Simulation summary

We ran rigid-ion Morse (force field) on O8 Si1 Ti1 Zr2 (space group Cmm2) and found that its lowest zone-center optical phonon frequency (negative if imaginary) is 179.8 cm-1.

When Co2 Pd1 (space group P-3m1) (ε_biax = -3% in the (0001) plane, all other strains zero) is calculated with DFT-PBEsol, the lowest zone-center optical phonon frequency (negative if imaginary) is 104.8 cm-1.

When sodium tantalate (space group R3c) is calculated with DFT-PBEsol, the lowest zone-center optical phonon frequency (negative if imaginary) is 42.71 cm-1, the one-third of the trace of the high-frequency dielectric tensor is 5.282, the zero-frequency electronic refractive index (directional average) is 2.298 and the birefringence (n_e − n_o) is 0.017.

We ran SevenNet-0 (machine-learned potential) on As1 Be1 Li1 (space group P4/nmm) ((110) plane strained biaxially by +1.5%) and found that its lowest zone-center optical phonon frequency (negative if imaginary) is 70.76 cm-1.

We ran EAM (force field) on Al1 Co2 Cu1 (space group P-6m2) and found that its lowest zone-center optical phonon frequency (negative if imaginary) is 79.47 cm-1.

When copper(I) bromide-V (under 2 GPa pressure) is calculated with DFT-PBE, the lowest zone-center optical phonon frequency (negative if imaginary) is 45.39 cm-1.

We ran MACE-MPA-0 (machine-learned potential) on Al1 Ba2 O6 Sb1 (space group P4/mmm) and found that its lowest zone-center optical phonon frequency (negative if imaginary) is 104.0 cm-1.

When Al1 As1 Ga1 Sb1 (space group R3m) (applied [0001]–[1-100] shear of +4.5%) is calculated with PET-OMat-S+D3(BJ) (machine-learned potential), the lowest zone-center optical phonon frequency (negative if imaginary) is 46.04 cm-1.